DFT results

Task: estimate the r2SCAN result for an O vacancy holding two H (charge +2) in a-Ga-Zn-O (cation ratio Ga:Zn = 5:1) (remark: not checked against measurements; a learned potential made the glass; without the cell's charged background, about 0.2 eV higher per unit of positive charge; with the core hole its sign may differ).
Answer: initial-state ΔE_B(O 1s) (mean for non-hydroxyl O within 4 Å of the defect, referenced to the same atoms in the defect-free cell, averaged over 8 sites) 0.23 eV, initial-state O 1s binding energy shift (averaged over non-hydroxyl O within 4 Å of the defect, relative to the same atoms in the defect-free structure, minimum of 8 sites) 0.14 eV and defect-induced change in the average initial-state 1s binding energy of the same non-hydroxyl oxygen atoms within 4 Å of the defect (maximum across 8 sites) 0.29 eV

Q: What does r2SCAN give for an O atom (bonded to 2 Ga and 1 Zn; 3.53 Å from the defect) at an O vacancy holding one H (charge +1; as H on metal; the missing O was bonded to 2 Ga and 1 Zn; nearest metals Ga at 2.1 Å, Zn at 2.4 Å, Ga at 2.5 Å, Ga at 2.6 Å and Zn at 3.2 Å) in a-Ga-Zn-O (cation ratio Ga:Zn = 2:1) (remark: not checked against measurements; a learned potential made the glass; without the cell's charged background, about 0.2 eV higher per unit of positive charge; with the core hole its sign may differ)?
A: The initial-state O 1s core-level binding energy shift relative to the O average in the defect-free film is 0.68 eV and the ΔE_B(O 1s, initial state) with respect to the same site in the defect-free cell is 0.25 eV.

Q: What does r2SCAN give for an O atom (bonded to 1 In and 3 Zn; 3.58 Å from the defect) at two interstitial H from a split H2 (charge 0; as one H on metal and a hydroxyl; the metals nearest to either H are Zn at 1.7 Å, Zn at 1.7 Å, Zn at 2.3 Å, Zn at 2.4 Å and Zn at 2.6 Å) in a-In-Zn-O (cation ratio In:Zn = 1:5) (remark: not checked against measurements; a learned potential made the glass; with the core hole its sign may differ)?
A: The initial-state O 1s core-level binding energy shift relative to the O average in the defect-free film is -0.39 eV and the ΔE_B(O 1s, initial state) with respect to the same site in the defect-free cell is 0.04 eV.

Task: estimate the r2SCAN result for an O atom (neighbours Ga at 1.86 Å (which has 4 O), Ga at 1.90 Å (4 O), Ga at 1.92 Å (4 O); 3.82 Å from the defect) at an O vacancy (charge +2; the missing O was bonded to 1 In and 2 Ga; nearest metals In at 1.9 Å, Ga at 2.0 Å, Ga at 2.6 Å, Ga at 2.7 Å and In at 3.3 Å) in amorphous In-Ga oxide (In:Ga = 1:5) (remark: not checked against measurements; a learned potential made the glass; includes a lasting rearrangement of the glass; without the cell's charged background, about 0.2 eV higher per unit of positive charge; with the core hole its sign may differ).
Answer: initial-state O 1s core-level binding energy shift relative to the O average in the defect-free film 0.90 eV and ΔE_B(O 1s, initial state) with respect to the same site in the defect-free cell 0.98 eV

Q: What does r2SCAN give for an O atom (bonded to 3 In; 3.08 Å from the defect) at an O vacancy holding one H (charge +1; as H on metal; the missing O was bonded to 3 In and 1 Ga; nearest metals Ga at 1.9 Å, In at 2.1 Å, In at 2.3 Å, In at 2.7 Å and In at 3.6 Å) in amorphous In-Ga oxide (In:Ga = 1:2) (remark: not checked against measurements; a learned potential made the glass; without the cell's charged background, about 0.2 eV higher per unit of positive charge; with the core hole its sign may differ)?
A: The initial-state O 1s core-level binding energy shift relative to the O average in the defect-free film is 0.01 eV and the ΔE_B(O 1s, initial state) with respect to the same site in the defect-free cell is 0.05 eV.

Task: estimate the r2SCAN result for an O atom (bonded to 4 In; 2.48 Å from the defect) at an O vacancy (charge 0; the missing O was bonded to 3 In and 1 Zn; nearest metals In at 1.6 Å, Zn at 1.8 Å, In at 2.0 Å, In at 2.9 Å and In at 3.7 Å) in amorphous In-Zn oxide (In:Zn = 2:1) (remark: not checked against measurements; a learned potential made the glass; includes a lasting rearrangement of the glass; with the core hole its sign may differ).
Answer: initial-state O 1s core-level binding energy shift relative to the O average in the defect-free film 0.66 eV and ΔE_B(O 1s, initial state) with respect to the same site in the defect-free cell 0.40 eV

Q: What does r2SCAN give for an O atom (bonded to 3 In and 1 Ga; to 3 In and 1 Zn without the defect; 2.49 Å from the defect) at an O vacancy holding one H (charge +1; as H on metal; the missing O was bonded to 1 In, 1 Ga and 1 Zn; nearest metals In at 1.7 Å, Zn at 2.1 Å, Ga at 2.4 Å, In at 3.2 Å and In at 3.4 Å) in amorphous In-Ga-Zn oxide (In:Ga:Zn = 2:3:1) (remark: not checked against measurements; a learned potential made the glass; includes a lasting rearrangement of the glass; without the cell's charged background, about 0.2 eV higher per unit of positive charge; with the core hole its sign may differ)?
A: The initial-state O 1s core-level binding energy shift relative to the O average in the defect-free film is 0.75 eV and the ΔE_B(O 1s, initial state) with respect to the same site in the defect-free cell is 0.26 eV.

Q: What does r2SCAN give for an O atom (bonded to 3 In and 1 Zn; to 4 In without the defect; 3.18 Å from the defect) at interstitial H (charge -1; as H on metal; nearest metals In at 1.9 Å, In at 1.9 Å, In at 3.2 Å, In at 3.2 Å and In at 3.5 Å) in a-In-Zn-O (cation ratio In:Zn = 5:1) (remark: not checked against measurements; a learned potential made the glass; usually not the lowest form at this charge; includes a lasting rearrangement of the glass; without the cell's charged background, about 0.2 eV higher per unit of positive charge; with the core hole its sign may differ)?
A: The initial-state O 1s core-level binding energy shift relative to the O average in the defect-free film is -0.23 eV and the ΔE_B(O 1s, initial state) with respect to the same site in the defect-free cell is -0.25 eV.

Q: What does r2SCAN give for an O atom (bonded to 4 Zn; 2.91 Å from the defect) at an O vacancy holding two H (charge +2; as one H on metal and a hydroxyl; the missing O was bonded to 4 Zn; nearest metals Zn at 1.9 Å, Zn at 2.0 Å, Zn at 2.4 Å, Zn at 2.7 Å and Zn at 3.5 Å) in a-Ga-Zn-O (cation ratio Ga:Zn = 1:5) (remark: not checked against measurements; a learned potential made the glass; without the cell's charged background, about 0.2 eV higher per unit of positive charge; with the core hole its sign may differ)?
A: The initial-state O 1s core-level binding energy shift relative to the O average in the defect-free film is 0.49 eV and the ΔE_B(O 1s, initial state) with respect to the same site in the defect-free cell is 0.44 eV.

Task: estimate the r2SCAN result for an O atom (bonded to 1 Ga and 3 Zn; 3.78 Å from the defect) at an O vacancy holding two H (charge +2; as one H on metal and a hydroxyl; the missing O was bonded to 2 Ga and 1 Zn; nearest metals Ga at 1.9 Å, Ga at 1.9 Å, Ga at 2.9 Å, Zn at 3.0 Å and Zn at 3.3 Å) in a-Ga-Zn-O (cation ratio Ga:Zn = 1:2) (remark: not checked against measurements; a learned potential made the glass; without the cell's charged background, about 0.2 eV higher per unit of positive charge; with the core hole its sign may differ).
Answer: initial-state O 1s core-level binding energy shift relative to the O average in the defect-free film 0.19 eV and ΔE_B(O 1s, initial state) with respect to the same site in the defect-free cell -0.24 eV

Q: What does r2SCAN give for an O atom (bonded to 2 In and 2 Zn; 2.56 Å from the defect) at two interstitial H from a split H2 (charge 0; as one H on metal and a hydroxyl; the metals nearest to either H are Zn at 1.6 Å, Zn at 1.7 Å, Zn at 2.5 Å, Zn at 2.5 Å and In at 2.7 Å) in a-In-Zn-O (cation ratio In:Zn = 1:3) (remark: not checked against measurements; a learned potential made the glass; includes a lasting rearrangement of the glass; with the core hole its sign may differ)?
A: The initial-state O 1s core-level binding energy shift relative to the O average in the defect-free film is -0.10 eV and the ΔE_B(O 1s, initial state) with respect to the same site in the defect-free cell is -0.28 eV.

Q: What does r2SCAN give for an O atom (bonded to 2 In and 1 Ga; 2.59 Å from the defect) at an O vacancy with one H 4.3 Å away (charge -1; as H on metal; the missing O was bonded to 2 In and 1 Ga; the metals nearest to the vacant site are In at 1.8 Å, In at 2.0 Å, In at 2.2 Å, In at 2.3 Å and In at 3.8 Å) in a-In-Ga-O (cation ratio In:Ga = 2:1) (remark: not checked against measurements; a learned potential made the glass; it may ionize in a larger cell; metals trap two of the electrons, and in HSE06 such forms are almost never as stable as charge +1; without the cell's charged background, about 0.2 eV higher per unit of positive charge; with the core hole its sign may differ)?
A: The initial-state O 1s core-level binding energy shift relative to the O average in the defect-free film is -0.27 eV and the ΔE_B(O 1s, initial state) with respect to the same site in the defect-free cell is -0.24 eV.